Computed values

ωB97M-V/SMD//B3LYP-D4 with 12 explicit outer waters plus a DLPNO-CCSD(T) correction found without them predicts that the aqueous equilibrium [HfF4(H2O)2] + F⁻ ⇌ [HfF5(H2O)2]⁻ (remark: the same calculation in ωB97M-V/SMD missed its lab check; the method's mean absolute error on like measurements is 2.3 log units) has a decadic logarithm of the complexation constant at 25 °C of 7.2. ωB97M-V/SMD//B3LYP-D4 with 12 explicit outer waters plus a DLPNO-CCSD(T) correction found without them predicts that the aqueous equilibrium [Au(H2O)2]⁺ + CH4N2S ⇌ [Au(CH4N2S)(H2O)]⁺ + H2O (ligand, in any protonation state: thiourea) (remark: the same calculation in ωB97M-V/SMD missed its lab check; the method's mean absolute error on like measurements is 2.3 log units; a structure keeps a stray imaginary mode) has a decadic logarithm of the complexation constant at 25 °C of 16.4. ωB97M-V/SMD//B3LYP-D4 with 12 explicit outer waters plus a DLPNO-CCSD(T) correction found without them gives the aqueous equilibrium [CoF3(H2O)3] + F⁻ ⇌ [CoF4(H2O)2]⁻ + H2O (remark: the same calculation in ωB97M-V/SMD missed its lab check; the method's mean absolute error on like measurements is 2.3 log units) a decadic logarithm of the complexation constant at 25 °C of -1.2. PBE0-D3(BJ)/SMD//B3LYP-D4 with 12 explicit outer waters gives the aqueous equilibrium [Au(H2O)4]³⁺ + Cl⁻ ⇌ [AuCl(H2O)3]²⁺ + H2O (remark: the same calculation in ωB97M-V/SMD missed its lab check; the method's mean absolute error on like measurements is 2.2 log units) a decadic logarithm of the complexation constant at 25 °C of 8.5. LC-ωPBE-D3(BJ)/SMD//B3LYP-D4 with no outer waters gives aqueous complex formation ([Zn(H$_2$O)$_6$]^2+ + C$_6$H$_4$O$_2$^2- = [Zn(C$_6$H$_4$O$_2$)(H$_2$O)$_4$] + 2 H$_2$O) (ligand, in any protonation state: catecholate) (remark: the same calculation in ωB97M-V/SMD missed its lab check; the method's mean absolute error on like measurements is 8.8 log units) a decadic logarithm of the complexation constant at 25 °C of 24.8. r2SCAN-D4/SMD//B3LYP-D4 with 12 explicit outer waters gives the formation of [SnF(H$_2$O)$_3$]⁺ from [Sn(H$_2$O)$_5$]²⁺ and F⁻ in aqueous solution with release of 2 H$_2$O (remark: the same calculation in ωB97M-V/SMD missed its lab check; the method's mean absolute error on like measurements is 1.9 log units) a decadic logarithm of the complexation constant at 25 °C of 3.9. ωB97M-V/SMD//B3LYP-D4 with 12 explicit outer waters plus a DLPNO-CCSD(T) correction found without them predicts that the complexation equilibrium [Zn(H$_2$O)$_6$]²⁺ + F⁻ ⇌ [ZnF(H$_2$O)$_5$]⁺ + H$_2$O in water (remark: the same calculation in ωB97M-V/SMD missed its lab check; the method's mean absolute error on like measurements is 2.3 log units) has a decadic logarithm of the complexation constant at 25 °C of 4.2. r2SCAN-D4/SMD//B3LYP-D4 with 12 explicit outer waters predicts that the reaction [Zn(H$_2$O)$_6$]²⁺ + C$_2$H$_3$N$_3$ ⇌ [Zn(C$_2$H$_3$N$_3$)(H$_2$O)$_5$]²⁺ + H$_2$O in aqueous solution (ligand, in any protonation state: 1,2,4-triazole) (remark: the same calculation in ωB97M-V/SMD missed its lab check; the method's mean absolute error on like measurements is 1.9 log units) has a decadic logarithm of the complexation constant at 25 °C of 3.0. ωB97M-V/SMD//B3LYP-D4 with no outer waters predicts that the aqueous-phase complex formation equilibrium [Al(H$_2$O)$_6$]³⁺ + C$_5$H$_8$NO$_2$⁻ ⇄ [Al(C$_5$H$_9$NO$_2$)(OH)(H$_2$O)$_4$]²⁺ + H$_2$O (ligand, in any protonation state: L-prolinate) (remark: this method missed its lab check; the method's mean absolute error on like measurements is 8.1 log units) has a decadic logarithm of the complexation constant at 25 °C of 19.8 and a standard Gibbs free energy change for the reaction at 25 °C of -112.9 kJ/mol. ωB97M-V/SMD//B3LYP-D4 with no outer waters gives the aqueous equilibrium [Zn(H2O)6]²⁺ + C3H6NO2⁻ ⇌ [Zn(C3H6NO2)(H2O)4]⁺ + 2 H2O (ligand, in any protonation state: L-alaninate) (remark: this method missed its lab check; the method's mean absolute error on like measurements is 8.1 log units) a decadic logarithm of the complexation constant at 25 °C of 12.9 and a standard Gibbs free energy change for the reaction at 25 °C of -73.4 kJ/mol. r2SCAN-D4/SMD//B3LYP-D4 with no outer waters gives NH$_3$ binding to [Ir(NH$_3$)(H$_2$O)$_5$]³⁺ in water (giving [Ir(NH$_3$)$_2$(H$_2$O)$_4$]³⁺ + H$_2$O) (remark: the same calculation in ωB97M-V/SMD missed its lab check; the method's mean absolute error on like measurements is 8.8 log units) a decadic logarithm of the complexation constant at 25 °C of 15.3. DLPNO-CCSD(T)/CBS//B3LYP-D4 plus ωB97M-V/SMD solvation with no outer waters gives the aqueous equilibrium [Ag(H2O)5]⁺ + NH2OH ⇌ [Ag(NH2OH)(H2O)3]⁺ + 2 H2O (ligand, in any protonation state: hydroxylamine) (remark: the same calculation in ωB97M-V/SMD missed its lab check; the method's mean absolute error on like measurements is 9.5 log units; a structure keeps a stray imaginary mode) a decadic logarithm of the complexation constant at 25 °C of 6.0. ωB97M-V/C-PCM//B3LYP-D4 with no outer waters predicts that the aqueous equilibrium [Bi(H2O)8]³⁺ + C6H5N3 ⇌ [Bi(C6H5N3)(H2O)8]³⁺ (ligand, in any protonation state: benzotriazole) (remark: the same calculation in ωB97M-V/SMD missed its lab check) has a decadic logarithm of the complexation constant at 25 °C of 1.3. PBE0-D3(BJ)/SMD//B3LYP-D4 with 12 explicit outer waters predicts that NH$_2$OH binding to [Ga(H$_2$O)$_6$]³⁺ in water (giving [Ga(NH$_2$OH)(H$_2$O)$_5$]³⁺ + H$_2$O) (ligand, in any protonation state: hydroxylamine) (remark: the same calculation in ωB97M-V/SMD missed its lab check; the method's mean absolute error on like measurements is 2.2 log units) has a decadic logarithm of the complexation constant at 25 °C of 3.7. r2SCAN-D4/SMD//B3LYP-D4 with no outer waters gives the aqueous equilibrium [Fe(H2O)6]²⁺ + C6H5O7³⁻ ⇌ [Fe(C6H5O7)(H2O)3]⁻ + 3 H2O (ligand, in any protonation state: citrate) (remark: the same calculation in ωB97M-V/SMD missed its lab check; the method's mean absolute error on like measurements is 8.8 log units) a decadic logarithm of the complexation constant at 25 °C of 20.5. r2SCAN-D4/SMD//B3LYP-D4 with 12 explicit outer waters predicts that the formation of [Zn(C$_6$H$_4$NO$_2$)(H$_2$O)$_4$]⁺ from [Zn(H$_2$O)$_6$]²⁺ and C$_6$H$_4$NO$_2$⁻ with release of 2 H$_2$O in aqueous solution (ligand, in any protonation state: picolinate) (remark: the same calculation in ωB97M-V/SMD missed its lab check; the method's mean absolute error on like measurements is 1.9 log units) has a decadic logarithm of the complexation constant at 25 °C of 7.4.